Simulation summary

Compound; Symmetry; Case; Functional; Remark; ⁶¹Ni anisotropic hyperfine interaction constant b (A∥ = a + 2b) [MHz]
diamond cubic Si; Fd-3m, No. 227; nickel substitutional (Ni_{Si}), charge -1, spin 1/2, about Cs symmetry, nucleus: Ni with 4 Si at 2.23 to 2.27 Å, part of the defect and with the most spin; PBEsol on HSE06 geometries; "transition-metal guests' couplings missed their lab check; not the lowest state that a search found; the ground state is unsure; the orbital term is left out, and may be large"; 21.6
4H-SiC; P63mc; interstitial Ni, 4H polytype, charge +2, spin 1, about C3v symmetry, nucleus: Ni with 6 C at 2.08 to 2.26 Å and 6 Si at 2.15 to 2.56 Å, part of the defect and with the most spin; r²SCAN on HSE06 geometries; "transition-metal guests' couplings missed their lab check; the orbital term is left out, and may be large"; 0.94
monoclinic Ga2O3; -; nickel-for-gallium substitution (Ni_{Ga}), charge 0, spin 1/2, on the Ga site with 6 O at a mean 2.00 Å, about C1 symmetry, nucleus: Ni with 6 O at 1.89 to 2.12 Å, part of the defect and with the most spin; r²SCAN on HSE06 geometries; "transition-metal guests' couplings missed their lab check; the orbital term is left out, and may be large"; -65.6
wurtzite GaN; -; nickel in an interstitial position (Ni_{i}), charge +2, spin 1, about C3v symmetry, nucleus: Ni with 6 N at 2.08 to 2.33 Å and 6 Ga at 2.29 to 2.63 Å, part of the defect and with the most spin; DD-PBE0 on HSE06 geometries; "transition-metal guests' couplings missed their lab check; the orbital term is left out, and may be large"; 3.82
monoclinic HfO2; -; nickel in an interstitial position (Ni_{i}), charge +1, spin 1/2, about Ci symmetry, nucleus: Ni with 4 O at 1.98 to 1.99 Å and 2 Hf at 2.47 to 2.48 Å, part of the defect and with the most spin; r²SCAN on HSE06 geometries; "transition-metal guests' couplings missed their lab check; the orbital term is left out, and may be large"; 79.6
bixbyite In2O3; Ia-3, No. 206; nickel-for-indium substitution (Ni_{In}), charge -1, spin 1, on the In site with 6 O at a mean 2.18 Å, about S6 symmetry, nucleus: Ni with 6 O at 2.15 Å, part of the defect and with the most spin; r²SCAN on HSE06 geometries; "transition-metal guests' couplings missed their lab check; the orbital term is left out, and may be large"; 5.18